First-principles data

- Ge₃Sc₂Se₂Te₄ (space group R3m, rhombohedral): HSE06 calculated VBM–CBM gap 0.00 eV
- Fe2In3 (space group P-3m1), +2% biaxial strain in the (0001) plane: r2SCAN calculated VBM–CBM gap 0.00 eV
- Ca₂AgPt₃ (space group R3̄m, rhombohedral): revTPSS calculated VBM–CBM gap 0.00 eV
- BaC₂ (space group C2/c, monoclinic): r2SCAN calculated VBM–CBM gap 2.35 eV
- Sb₂STe₂ (space group Cm, monoclinic): PBE0@PBE calculated VBM–CBM gap 1.30 eV
- Ru₂Ni₄CoCu (space group C222, orthorhombic), on the lattice of Ru2Ir4CoCu: PBEsol calculated VBM–CBM gap 0.00 eV
- Sc₄CSeS₂ (space group Imma, orthorhombic), Imma order with 62% unlike pairs: HSE06 calculated VBM–CBM gap 0.00 eV
- Ga₂Al₂NAs₃ (space group Cm, monoclinic), on the lattice of Ga2Al2NP3: HSE06 calculated VBM–CBM gap 0.34 eV
- SnSc₄Te₇ (space group P3̄m1, trigonal): HSE06 calculated VBM–CBM gap 0.71 eV
- Ta2O5 (space group Pbam): HSE06@PBE calculated VBM–CBM gap 4.86 eV [observed: Ta2O5 (phase not stated): band gap = 3.85 eV (crystalline)]
- Te (space group R-3), at 2 GPa: sX-LDA calculated VBM–CBM gap 0.59 eV [observed: Te (helical chains) at ambient pressure: band gap = 0.33 eV]
- VNi3Se4 (space group P-43m): HSE06 calculated VBM–CBM gap 0.00 eV